DFT results

Within HSE06 on r²SCAN geometries, an In atom (bonded to 4 O and 1 H; to 5 O without the defect; 1.93 Å from the defect) at interstitial H (charge -1; as H on metal; nearest metals In at 1.9 Å, In at 1.9 Å, In at 2.9 Å, Zn at 3.3 Å and Ga at 3.4 Å) in amorphous InGaZnO_x (In/Ga/Zn molar ratio 2/1/1) (remark: such values missed their lab check, which had only other elements; a learned potential made the glass; usually not the lowest form at this charge) is found to have a nuclear quadrupole interaction constant C_Q(¹¹⁵In) of 233 MHz. Within HSE06 on r²SCAN geometries, an In atom (with a share of the trapped electrons; neighbours O at 2.16, 2.16, 2.22 and 2.24 Å; nearest metal Ga at 2.92 Å; 2.13 Å from the defect) at an O vacancy (charge 0; the missing O was bonded to 1 In and 2 Ga; nearest metals Ga at 2.0 Å, In at 2.1 Å, Ga at 2.3 Å, In at 2.4 Å and In at 3.2 Å) in a-In-Ga-O (cation ratio In:Ga = 2:1) (remark: such values missed their lab check, which had only other elements; a learned potential made the glass) is found to have a nuclear quadrupole interaction constant C_Q(¹¹⁵In) of -70 MHz and a quadrupole asymmetry parameter η of 0.80. Within DFT-r2SCAN, an In atom (bonded to 6 O; 3.83 Å from the defect) at interstitial H (charge -1; as H on metal; nearest metals Zn at 1.7 Å, Zn at 1.8 Å, Zn at 2.7 Å, Zn at 3.1 Å and Zn at 3.2 Å) in amorphous InGaZnO_x (In/Ga/Zn molar ratio 5/1/6) (remark: such values missed their lab check, which had only other elements; a learned potential made the glass; usually not the lowest form at this charge) is found to have a nuclear quadrupole interaction constant C_Q(¹¹⁵In) of 196 MHz and a quadrupole asymmetry parameter η of 0.68. An In atom (bonded to 5 O; 3.47 Å from the defect) at an O vacancy (charge +2; the missing O was bonded to 1 In and 2 Ga; nearest metals Ga at 2.3 Å, Ga at 2.3 Å, Ga at 2.6 Å, Ga at 2.8 Å and In at 3.1 Å) in a-In-Ga-O (cation ratio In:Ga = 1:1) was studied in DFT-r2SCAN (remark: such values missed their lab check, which had only other elements; a learned potential made the glass), where its nuclear quadrupole interaction constant C_Q(¹¹⁵In) equals 209 MHz and its quadrupole asymmetry parameter η equals 0.40. Within DFT-r2SCAN, an In atom (bonded to 5 O; 3.78 Å from the defect) at an O vacancy (charge +2; the missing O was bonded to 3 In; nearest metals In at 2.1 Å, In at 2.2 Å, In at 2.6 Å, In at 2.7 Å and Zn at 3.6 Å) in amorphous InGaZnO_x (In/Ga/Zn molar ratio 3/1/2) (remark: such values missed their lab check, which had only other elements; a learned potential made the glass; the sign means little, as η is near 1) is found to have a nuclear quadrupole interaction constant C_Q(¹¹⁵In) of -83 MHz and a quadrupole asymmetry parameter η of 0.96. Within HSE06 on r²SCAN geometries, an In atom (bonded to 5 O; to 6 O without the defect; 3.31 Å from the defect) at interstitial H (charge +1; as a hydroxyl; nearest metals Ga at 2.4 Å, Zn at 2.5 Å, Ga at 3.2 Å, In at 3.3 Å and In at 3.6 Å) in amorphous InGaZnO_x (In/Ga/Zn molar ratio 1/1/2) (remark: such values missed their lab check, which had only other elements; a learned potential made the glass) is found to have a nuclear quadrupole interaction constant C_Q(¹¹⁵In) of 312 MHz. Within DFT-r2SCAN, an In atom (bonded to 6 O; 3.61 Å from the defect) at interstitial H (charge -1; as H on metal; nearest metals Ga at 1.6 Å, Zn at 2.5 Å, Zn at 2.8 Å, Ga at 3.1 Å and Ga at 3.2 Å) in InGaZnO4 quenched into the amorphous state at 270 K ps⁻¹ (remark: such values missed their lab check, which had only other elements; a learned potential made the glass; usually not the lowest form at this charge) is found to have a nuclear quadrupole interaction constant C_Q(¹¹⁵In) of -133 MHz and a quadrupole asymmetry parameter η of 0.52. Within HSE06 on r²SCAN geometries, an In atom (bonded to 6 O at 2.11 to 2.36 Å) in am-In2O3 (defect-free quenched configuration #2) (remark: such values missed their lab check, which had only other elements; a learned potential made the glass) is found to have a nuclear quadrupole interaction constant C_Q(¹¹⁵In) of -150 MHz. Within LAK on r²SCAN geometries, an In atom (bonded to 5 O at 2.07 to 2.33 Å) in amorphous In-Ga-Zn oxide (In:Ga:Zn = 4:1:1) (defect-free, quenched sample 2) (remark: such values missed their lab check, which had only other elements; a learned potential made the glass) is found to have a nuclear quadrupole interaction constant C_Q(¹¹⁵In) of -273 MHz. An In atom (bonded to 5 O; 2.95 Å from the defect) at interstitial H (charge -1; as a hydroxyl; nearest metals Ga at 2.4 Å, Ga at 2.4 Å, Ga at 2.5 Å, In at 2.7 Å and In at 2.9 Å) in amorphous InGaZnO_x (In/Ga/Zn molar ratio 1/4/1) was studied in DFT-r2SCAN (remark: such values missed their lab check, which had only other elements; a learned potential made the glass; metals trap two of the electrons, and in HSE06 such forms are almost never as stable as charge +1; includes a lasting rearrangement of the glass), where its nuclear quadrupole interaction constant C_Q(¹¹⁵In) equals 162 MHz and its quadrupole asymmetry parameter η equals 0.21. Within HSE06 on r²SCAN geometries, an In atom (bonded to 5 O; 3.14 Å from the defect) at interstitial H (charge +1; as a hydroxyl; nearest metals Ga at 2.5 Å, Zn at 2.6 Å, In at 2.7 Å, In at 2.9 Å and In at 3.1 Å) in amorphous InGaZnO_x (In/Ga/Zn molar ratio 3/1/1) (remark: such values missed their lab check, which had only other elements; a learned potential made the glass) is found to have a nuclear quadrupole interaction constant C_Q(¹¹⁵In) of 211 MHz. Within r²SCAN with semicore states, an In atom (bonded to 5 O at 2.04 to 2.26 Å) in amorphous InGaZnO_x (In/Ga/Zn molar ratio 2/1/2) (defect-free quenched configuration #3) (remark: such values missed their lab check, which had only other elements; a learned potential made the glass) is found to have a nuclear quadrupole interaction constant C_Q(¹¹⁵In) of 336 MHz. An In atom (bonded to 4 O at 2.01 to 2.10 Å) in amorphous InGaZnO_x (In/Ga/Zn molar ratio 10/1/1) (defect-free quenched configuration #4) was studied in HSE06 on r²SCAN geometries (remark: such values missed their lab check, which had only other elements; a learned potential made the glass), where its nuclear quadrupole interaction constant C_Q(¹¹⁵In) equals 349 MHz. Within LAK on r²SCAN geometries, an In atom (bonded to 6 O at 2.09 to 2.26 Å) in amorphous In-Ga-Zn oxide (In:Ga:Zn = 5:1:3) (defect-free, quenched sample 1) (remark: such values missed their lab check, which had only other elements; a learned potential made the glass) is found to have a nuclear quadrupole interaction constant C_Q(¹¹⁵In) of 112 MHz. Within LAK on r²SCAN geometries, an In atom (with a share of the trapped electrons; neighbours O at 2.10, 2.20, 2.30 and 2.42 Å; nearest metal Zn at 2.58 Å; 3.84 Å from the defect) at interstitial H (charge -1; as a hydroxyl; nearest metals Zn at 2.4 Å, Zn at 2.5 Å, Ga at 2.5 Å, Ga at 2.8 Å and In at 3.2 Å) in amorphous InGaZnO_x (In/Ga/Zn molar ratio 1/1/4) (remark: such values missed their lab check, which had only other elements; a learned potential made the glass; it may ionize in a larger cell; metals trap two of the electrons, and in HSE06 such forms are almost never as stable as charge +1; includes a lasting rearrangement of the glass) is found to have a nuclear quadrupole interaction constant C_Q(¹¹⁵In) of -290 MHz and a quadrupole asymmetry parameter η of 0.27. An In atom (bonded to 6 O; 3.13 Å from the defect) at interstitial H (charge -1; as H on metal; nearest metals Zn at 1.6 Å, Ga at 1.8 Å, In at 3.1 Å, Ga at 3.2 Å and Ga at 3.2 Å) in amorphous In-Ga-Zn oxide (In:Ga:Zn = 1:2:1) was studied in DFT-r2SCAN (remark: such values missed their lab check, which had only other elements; a learned potential made the glass; usually not the lowest form at this charge), where its nuclear quadrupole interaction constant C_Q(¹¹⁵In) equals 306 MHz and its quadrupole asymmetry parameter η equals 0.74.